First-principles data

Q: What does DFT-LDA give for the (11-20) surface of α-MoB2 (P6/mmm) (4.5 Å film) (remark: doubtful: it includes the strain energy of another functional's geometry)?
A: The surface energy γ is 2.9 J/m2.

Task: estimate the PBEsol+D3(BJ) result for the (11-20) surface of In2CTe (R3m) (7.9 Å film) (remark: doubtful: it includes the strain energy of another functional's geometry).
Answer: surface energy γ 0.8 J/m2

Task: estimate the r2SCAN meta-GGA result for orthorhombic SnMg₂S₃(010) surface (Immm, no. 71) (13.7 Å film).
Answer: surface energy γ 0.2 J/m2

Task: estimate the DFT (PBE) result for rutile hafnia(001) surface (6.4 Å film).
Answer: surface energy γ 1.5 J/m2

Q: What does MACE-MPA-0 (machine-learned potential) give for the (100) facet of rutile (titania) (6.9 Å film)?
A: The surface energy γ is 0.7 J/m2.
As measured, TiO2 (rutile, P42/mnm) has a mean surface energy of 2.2 J/m² (surface enthalpy).

Task: estimate the DFT (PBE) result for monoclinic LiRbF₂(001) surface (C2/c, no. 15) (7.7 Å film) (remark: doubtful: it includes the strain energy of another functional's geometry).
Answer: surface energy γ 0.3 J/m2

Task: estimate the vdW-DF result for rhombohedral InScO₃(112̄0) surface (R3c, no. 161) (5.4 Å film) (remark: doubtful: it includes the strain energy of another functional's geometry).
Answer: surface energy γ 1.4 J/m2

Task: estimate the DFT (PBE) result for gamma-tellurium dioxide(010) surface (7.7 Å film).
Answer: surface energy γ 0.3 J/m2

Task: estimate the PET-MAD-S 1.6 (machine-learned potential) result for hcp elemental silver(0001) surface (18.8 Å film).
Answer: surface energy γ 0.9 J/m2
Experiment gives Ag (Fm-3m) a mean surface energy of 1.14 J/m² (crystal-vapour).

Q: What does PET-MAD-S 1.6 (machine-learned potential) give for the (10-10) surface of LiAg (P63/mmc) (7.6 Å film)?
A: The surface energy γ is 0.8 J/m2.

Task: estimate the DFT (PBEsol) result for orthorhombic Sn₄Pt(110) surface (Ccce, no. 68) (5.6 Å film).
Answer: surface energy γ 0.7 J/m2

Task: estimate the vdW-DF-cx result for orthorhombic Co₂Fe(001) surface (Cmcm, no. 63) (8.1 Å film) (remark: doubtful: it includes the strain energy of another functional's geometry).
Answer: surface energy γ 2.8 J/m2

Task: estimate the WC result for trigonal Pb₃GeSn₂(112̄0) surface (P3m1, no. 156) (7.1 Å film) (remark: doubtful: it includes the strain energy of another functional's geometry).
Answer: surface energy γ 0.3 J/m2

Task: estimate the PET-OMAD-S (machine-learned potential) result for face-centered cubic palladium(111) surface (18.2 Å film).
Answer: surface energy γ 1.5 J/m2
Measurements on Pd (fcc, Fm-3m) find a mean surface energy of 2.1 J/m².

Task: estimate the PET-OMat-S (machine-learned potential) result for the (100) surface of Th2CoN3 (Immm) (5.3 Å film).
Answer: surface energy γ 1.9 J/m2

Task: estimate the r2SCAN meta-GGA result for CsCl-type cesium iodide(110) surface (Pm3̄m, no. 221) (15.9 Å film) (remark: doubtful: it includes the strain energy of another functional's geometry).
Answer: surface energy γ 0.1 J/m2

Task: estimate the DFT-LDA result for B27 titanium monosilicide(010) surface (9.1 Å film) (remark: doubtful: it includes the strain energy of another functional's geometry).
Answer: surface energy γ 2.3 J/m2

Task: estimate the DFT (PBE) result for rhombohedral NbTiCN(112̄0) surface (R3m, no. 160) (9.2 Å film) (remark: doubtful: it includes the strain energy of another functional's geometry).
Answer: surface energy γ 2.8 J/m2

Task: estimate the DFT (PBE) result for the (110) surface of TiTaSi4 (F222) (4.2 Å film).
Answer: surface energy γ 1.9 J/m2

Q: What does DFT (PBEsol) give for monoclinic AlIn₄Sb₅(010) surface (Cm, no. 8) (6.9 Å film)?
A: The surface energy γ is 0.5 J/m2.

Q: What does DFT (PBE) give for rutile stannic oxide(100) surface (P4₂/mnm, no. 136) (11.9 Å film) (remark: doubtful: it includes the strain energy of another functional's geometry)?
A: The surface energy γ is 1.0 J/m2.

Q: What does r2SCAN meta-GGA give for rhombohedral FeNi(101̄1) surface (R3̄m, no. 166) (6.4 Å film) (remark: doubtful: it includes the strain energy of another functional's geometry)?
A: The surface energy γ is 2.3 J/m2.

Q: What does PET-OMAD-S (machine-learned potential) give for orthorhombic SnCu₂Ag(100) surface (Pmn2₁, no. 31) (6.7 Å film)?
A: The surface energy γ is 0.9 J/m2.

Task: estimate the SevenNet-0 (machine-learned potential) result for NiAs-type platinum monobismuthide(101̄0) surface (P6₃/mmc, no. 194) (3.8 Å film).
Answer: surface energy γ 0.5 J/m2